At the PBEsol level, diffusion of the Sc self-interstitial along the coincidence interface of Al3Sc(111) with Si-terminated 3C-SiC(111) (matched at 4:13 surface cells, rotated by 13.9°, SiC strained by 4.1% and 4.1%) (remark: the same calculation in r2SCAN missed its lab check; an idealized interface; the defect's lowest form includes an antisite, and might come apart) shows a point-defect segregation energy from bulk Al3Sc (negative if exothermic) of -2.36 eV.

At the RPBE level, diffusion of the Al self-interstitial along the coincidence interface of Al3Sc(111) with Ti-terminated TiN(111) (matched at 1:4 surface cells, rotated by 0°, TiN strained by -3.4% and -3.4%) (remark: the same calculation in r2SCAN missed its lab check; an idealized interface) shows a point-defect segregation energy from bulk Al3Sc (negative if exothermic) of -0.58 eV.

At the PBEsol level, diffusion of the Al vacancy along the Σ5 (310)[001] symmetric tilt grain boundary in L12 Al3Sc (remark: not checked against measurements) shows a point-defect segregation energy from bulk Al3Sc (negative if exothermic) of -1.08 eV.

At the r²SCAN+rVV10 level, diffusion of the Sc vacancy along the coincidence interface of Al3Sc(111) with two sheets of graphene (matched at 3:16 surface cells, rotated by 30°, graphene strained by 1.8% and 1.8%) (remark: the same calculation in r2SCAN missed its lab check; an idealized interface) shows a point-defect segregation energy from bulk Al3Sc (negative if exothermic) of 0.00 eV.

At the PBEsol level, diffusion of the Al self-interstitial along the coincidence interface of Al3Sc(111) with O-terminated α-quartz SiO2(0001) (matched at 3:4 surface cells, rotated by 30°, SiO2 strained by 1.7% and 1.7%) (remark: the same calculation in r2SCAN missed its lab check; an idealized interface; a lower structure may exist) shows a point-defect segregation energy from bulk Al3Sc (negative if exothermic) of -2.86 eV.

At the PBEsol level, diffusion of the Sc vacancy along the coincidence interface of Al3Sc(111) with Ta-terminated WC-type TaN(0001) (matched at 1:4 surface cells, rotated by 0°, TaN strained by -1.6% and -1.6%) (remark: the same calculation in r2SCAN missed its lab check; an idealized interface) shows a point-defect segregation energy from bulk Al3Sc (negative if exothermic) of 0.20 eV.

According to RPBE, diffusion of the Al vacancy along the coincidence interface of Al3Sc(111) with Ru(0001) (matched at 3:13 surface cells, rotated by 16.1°, Ru strained by 2.7% and 2.7%) (remark: the same calculation in r2SCAN missed its lab check; an idealized interface) has a point-defect segregation energy from bulk Al3Sc (negative if exothermic) of -0.04 eV.